r2SCAN meta-GGA run on amorphous form of InGaZnO4, In atom (with a share of the trapped electrons; neighbours O at 2.32, 2.37 and 2.51 Å; nearest metal Zn at 3.05 Å; 3.56 Å from the defect) at interstitial H (charge -1; as a hydroxyl; nearest metals Ga at 2.4 Å, In at 2.6 Å, Ga at 2.7 Å, Zn at 2.8 Å and In at 3.3 Å) (remark: such values missed their lab check, which had only other elements; a learned potential made the glass; it may ionize in a larger cell; metals trap two of the electrons, and in HSE06 such forms are almost never as stable as charge +1) finished: ¹¹⁵In NQCC (C_Q) = 230 MHz, asymmetry ηQ of the quadrupole coupling tensor = 0.80